Simulation summary

[TASK] Zn in place of Si near the interface of amorphous SiO2 atop amorphous InGaZnO4 in model 2, within a-SiO2, 1.9 Å beyond interface 2, first shell of 4 O (remark: one site in one model; shallow levels aren't counted; includes a wider rearrangement of the stack): energetically favored charge state with the Fermi level at the top of the valence band of amorphous InGaZnO4 = 0.00 e, stable charge state at the CBM of amorphous InGaZnO4 = -2 e